## hexagonal TaCrAlC (P$\bar{6}$m2, No. 187)
r2SCAN results
E$_{form}$: -0.35 eV atom⁻¹

## rhombohedral AuCuF$_6$ (R$\bar{3}$, No. 148)
PBEsol results
E$_{form}$: -1.18 eV atom⁻¹

## monoclinic Ni$_3$PdGe$_4$ (Cc, No. 9)
r2SCAN+rVV10 results
remark: doubtful: it includes the strain energy of another functional's geometry
E$_{form}$: -0.30 eV atom⁻¹

## orthorhombic La$_2$BiSbO$_4$Te$_2$ (Amm2, No. 38)
r2SCAN results
E$_{form}$: -2.13 eV atom⁻¹